Formula, Space group, Case, Method, Remark, Surface energy [J/m2]
(120)-oriented orthorhombic AlYN2 surface, Pna2_1, -, r2SCAN meta-GGA, -, 1.6
(100)-oriented monoclinic Al2SeS2 surface, Cc, -, r2SCAN meta-GGA, perhaps lowered by a distortion, 0.6
(010)-oriented orthorhombic Ga8Ir3Tb3 surface, Immm, -, r2SCAN meta-GGA, -, 1.4
(221)-oriented Cu3Au-type InNi3 surface, -, -, r2SCAN meta-GGA, -, 1.6
popovite (Cu5O10As2), -, (111) facet, r2SCAN+U, -, 0.5
(0001)-oriented rhombohedral ZnSnB2O6 surface, R-3, -, r2SCAN meta-GGA, -, 0.9
(10-10)-oriented hexagonal ordered Sr0.5Ca0.5P surface, P-62m, -, r2SCAN meta-GGA, -, 1.0
(103)-oriented tetragonal BiAg3Se4 surface, I-42m, -, r2SCAN+rVV10, perhaps lowered by a distortion, 0.3
(100)-oriented orthorhombic RhRu surface, Pmma, -, r2SCAN meta-GGA, -, 2.5
(011)-oriented orthorhombic PdIr3La6 surface, Amm2, -, r2SCAN meta-GGA, -, 0.8
(310)-oriented tetragonal Sn2Ni4Sr surface, I4/mcm, spin polarisation off, DFT (PBEsol), -, 1.2
(310)-oriented cubic SnZnMg surface, F-43m, -, r2SCAN meta-GGA, -, 0.8
strontium oxyapatite (Sr10O25P6), -, (0001) facet, r2SCAN meta-GGA, may be polar, 0.7
(011)-oriented orthorhombic SnPd4Sb surface, Pnma, -, r2SCAN meta-GGA, -, 0.9
Mg3In, R-3m, (10-11) surface, r2SCAN+rVV10, -, 0.7
(01-11)-oriented trigonal WTi2 surface, P-3m1, -, r2SCAN meta-GGA, -, 2.2
(201)-oriented monoclinic RuSc5 surface, C2/m, -, r2SCAN+rVV10, -, 1.4
(20-3)-oriented monoclinic Pt3Si4 surface, C2/m, -, r2SCAN meta-GGA, -, 1.1
(211)-oriented cubic garnet Nd3Li3Te2O12 surface, -, -, r2SCAN meta-GGA, -, 1.4
(110)-oriented cubic ordered Hf0.5Zr0.5Tc surface, Fm-3m, -, r2SCAN meta-GGA, -, 2.4
(131)-oriented orthorhombic Fe2ThSiC surface, Cmcm, -, r2SCAN+rVV10, -, 2.4
Ti5Bi, P21/m, (100) surface, r2SCAN+rVV10, -, 1.3
(010)-oriented orthorhombic Cr2MoC surface, Cmcm, spin polarisation off, r2SCAN meta-GGA, -, 2.8
(010)-oriented monoclinic SnHg7Cs16I8Br24 surface, Cm, -, r2SCAN meta-GGA, perhaps lowered by a distortion, 0.3
LuSb15Br48, Cm, (31-1) surface, r2SCAN+rVV10, -, 0.2
(010)-oriented orthorhombic PtCuAsS2 surface, Cmc2_1, -, r2SCAN meta-GGA, -, 0.5
Ti6C2N, P42/mnm, (100) surface, r2SCAN meta-GGA, -, 2.9
(130)-oriented orthorhombic VMg2BiO6 surface, Cmcm, -, r2SCAN meta-GGA, -, 0.7
LiBa4Mo2N7, P2/c, (11-1) surface, r2SCAN meta-GGA, may be polar, 0.9
LiSbO3, R3c, (11-26) surface, r2SCAN+rVV10, may be polar, 1.9
(0001)-oriented rhombohedral ordered MnFe2Ge0.5Si0.5 surface, R-3m, -, r2SCAN meta-GGA, -, 1.9
VSe5, Cmcm, (021) surface, r2SCAN+rVV10, -, 0.3